Calculated properties

Within r2SCAN, GaLiNi (space group No. 164) is found to have an energy of formation of -0.34 eV per atom.
ISbTe (space group No. 12) was studied in r²SCAN+D4, where its theoretical band gap equals 0.96 eV. When ISbTe (phase not stated) is measured, the optical gap is 1.25 eV (along c, light polarised E parallel to c).
HN13O4Sc18 (space group No. 123) was studied in r2SCAN, where its density equals 4.32 g/cm³, its energy above competing phases equals 24 meV/atom, its cohesive energy equals 6.49 eV/atom and its states at Fermi level equals 0.25 per eV per atom.
Within r²SCAN+U, CdMnFe4O8 (space group F-43m) (temperature: 300, grain: 50) is found to have a share of the heat-carrying phonons' scattering that is by four-phonon collisions at 300 K by the Boltzmann equation in r2SCAN+U of 4.1 %, a free path beyond which half of the heat is carried at 300 K by the Boltzmann equation in r2SCAN+U of 94.9 nm and a share of the lattice thermal conductivity in r2SCAN+U at 300 K that is left in grains of 50 nm of 40 %.
Co2Fe5Sn (space group No. 166) was studied in r2SCAN, where its net moment equals 2.05 μB per atom.
Within r²SCAN+rVV10, the (111) surface of Te8S (space group C2) is found to have a surface energy of 0.32 J/m².
Within r2SCAN, La4PdTe4 (space group No. 215) (spin polarisation off) is found to have an energy of formation of -1.63 eV per atom.
Within HSE06+D3, Be2Li4P2S (space group No. 164) is found to have a theoretical band gap of 1.86 eV.
The (21-31) surface plane of Be2O4Si (space group No. 148) was studied in r2SCAN, where its surface energy equals 1.41 J/m².
Cd2Ni3O8 (space group No. 12) was studied in r²SCAN+U, where its energy of formation equals -0.95 eV per atom.
Within Boltzmann equation in PET-MAD, on a structure that the potential relaxed and DFT didn't, AgInSeTe (space group No. 24) (temperature: 300) is found to have a mean lattice thermal conductivity at 300 K by the Boltzmann equation in a learned potential of 0.95 W/(m K), a lattice thermal conductivity in its best direction at 300 K by the Boltzmann equation in a learned potential of 1.09 W/(m K), a lattice thermal conductivity in its worst direction at 300 K by the Boltzmann equation in a learned potential of 0.89 W/(m K), a ratio of the best direction's lattice thermal conductivity to the worst's at 300 K by the Boltzmann equation in a learned potential of 1.22, a mean lattice thermal conductivity with one isotope of each element at 300 K by the Boltzmann equation in a learned potential of 0.96 W/(m K) and a mean width of the phonons, as a share of their frequency, at 300 K by the Boltzmann equation in a learned potential of 5.89 %.
Within r2SCAN, SeSn (space group No. 61) is found to have a theoretical band gap of 1.18 eV. When SeSn (phase not stated) is measured, the band gap is 0.9 eV (indirect, bulk).
Lu3N4Zr (space group No. 221) was studied in r2SCAN, where its bulk modulus equals 208 GPa.
As2Rb2Zr (space group No. 115) was studied in HSE06, where its theoretical least direct gap equals 1.53 eV.
The (001) surface plane of Cu2Rb2S4Ti (space group No. 132) was studied in r2SCAN, where its ionization potential equals 1.69 eV.
Sm3Ni2B2N3 (space group I4/mmm) was studied in r2SCAN, where its shear modulus equals 105 GPa and its Young's modulus equals 264 GPa.